First-principles data

crystal, symmetry, case, theory, e²qQ/h for ¹⁷O [MHz], spin density integrated over the atom's Voronoi cell [electrons]
monoclinic HfO2, P21/c, "Sn on Hf's site next to interstitial O, charge +1, spin 1/2, about C1 symmetry, nucleus: O with 1 Sn at 2.05 Å and 2 Hf at 2.07 to 2.15 Å, 3.3 Å from the atom with the most spin", r2SCAN on HSE06 geometries, -3.80, 0.014
monoclinic ZrO2, P21/c, "Ge on Zr's site next to Hf on Zr's site, charge +1, spin 1/2, about C1 symmetry, nucleus: O with 1 Ge at 1.92 Å, 1 Hf at 2.26 Å and 2 Zr at 2.28 to 2.79 Å, 2.46 Å from the atom with the most spin", r2SCAN on HSE06 geometries, -4.24, 0.116